Crystal & Space group & Case & Method & Remark & Result \\
\hline
Ag2CdTeI2 & No. 44 & carriers: electrons & a calculation of masses (PBEsol's bands fitted to HSE06's, with spin-orbit coupling) & - & smallest principal electron effective mass (HSE06) 0.17 m0; HSE06 electron effective mass along the heaviest direction 0.19 m0; HSE06 electron DOS mass 0.17 m0; assured electron DOS mass mde calculated with the HSE06 hybrid functional 0.17 m0; electron Fermi-surface complexity factor calculated with the HSE06 hybrid functional 0.9; assured HSE06 conduction-band complexity factor 0.9 \\
Be2BC & No. 160 & - & r2SCAN & - & heat of formation 0.35 eV per atom \\
Rb3NbS4 & No. 62 & - & r2SCAN+rVV10 & - & D_calc 3.15 g/cc; energy above the lowest-energy combination of other phases -133 meV per atom; energy of cohesion 4.17 eV per atom \\
GaBF4 & No. 60 & - & r2SCAN+rVV10 & - & energy above the lowest-energy combination of other phases 29 meV per atom \\
Cs3H(SH)2 & No. 38 & - & r2SCAN & - & calculated band-gap energy 3.45 eV \\
Li7Sn3 & No. 11 & - & r2SCAN, for the best-conducting or the mean polarisation & above a zero of ε1 at 0.84 eV that is too damped to count & lowest plasmon energy ħω_p (highest-conductivity or averaged polarization) 12.69 eV \\
KPdH2 & No. 123 & - & r2SCAN+rVV10 & - & magnetic moment per atom 0.00 μ_B/atom \\
MoSi & No. 129 & - & r2SCAN & - & magnetic moment per atom 0.00 μ_B/atom \\